{"compound": "ZrCdTeO₆", "space_group": "P312", "method": "r²SCAN", "average volume per atom [A^3/atom]": 13.2}
{"compound": "Au₂ThN", "space_group": "Cmcm", "method": "the learned potential PET-MAD, at its own relaxed structure and not DFT's", "volume V after geometry optimisation with a machine-learned force field [A^3/atom]": 20.14, "formation energy ΔEf with structures relaxed and evaluated by a machine-learned interatomic potential [eV atom⁻¹]": -1.045, "formation energy with respect to competing phases, with relaxations and energies from the same ML interatomic potential [meV atom⁻¹]": 14}
{"compound": "Na₄KSb₄", "space_group": "Immm", "method": "r²SCAN+rVV10", "density ρ [g/cc]": 4.19, "E_compound − E_competing phases [meV atom⁻¹]": 79, "atomisation energy per atom [eV atom⁻¹]": 2.26, "N(EF) [per eV per atom]": 0.29}
{"compound": "AlBe₃Pd₂Rh₂", "space_group": "P4/mmm", "method": "GGA-PBEsol", "average volume per atom [A^3/atom]": 11.4}
{"compound": "NbSiAs", "space_group": "P4/nmm", "method": "linear response in r²SCAN", "electron-phonon mass enhancement parameter λ at the r2SCAN level": 0.16}
{"compound": "NaBBr₄", "space_group": "I-42m", "method": "r²SCAN+rVV10", "density ρ [g/cc]": 3.60, "E_compound − E_competing phases [meV atom⁻¹]": 21, "atomisation energy per atom [eV atom⁻¹]": 3.18}
{"compound": "Ta₃Pb₂TlO₁₀", "space_group": "Cmcm", "method": "r²SCAN", "net magnetic moment μ [μB/atom]": 0.00}
{"compound": "MoLiP", "space_group": "F-43m", "method": "r²SCAN", "average volume per atom [A^3/atom]": 14.8}
{"compound": "SrSnF4", "space_group": "P4/nmm", "method": "r²SCAN+rVV10", "average volume per atom [A^3/atom]": 15.3}
{"compound": "TlCuS", "space_group": "P4/nmm", "method": "HSE", "theoretical minimum direct band gap [eV]": 1.54}
{"compound": "SnThSe", "space_group": "P4/nmm", "method": "phonons alone in PBEsol, at 300 K", "300 K mean free path of conduction electrons [nm]": 17.4}
{"compound": "Be₃Ni₅H", "space_group": "P4/mmm", "method": "r²SCAN", "net magnetic moment μ [μB/atom]": 0.00}